Computed values

Task: estimate the LDA result for BN [P-6m2, #187] (uniaxially strained by -1.5% along [11-20]).
Answer: softest optical mode frequency at q = 0 (negative if unstable) 29.13 1/cm

Task: estimate the LDA result for Pb<sub>2</sub>FeCoO<sub>6</sub> [Fm-3m, #225].
Answer: volume per atom 10.6 Å³/atom

Task: estimate the PBE result for Ni<sub>4</sub>Cd<sub>3</sub>Ge<sub>3</sub> [P2/m, #10] (under an applied pressure of 5 GPa).
Answer: DOS within ~0.2 eV of E<sub>F</sub> 0.335 states/eV per atom

Task: estimate the PBE result for NbSe2F [Amm2].
Answer: ΔH<sub>f</sub> -1.20 eV atom⁻¹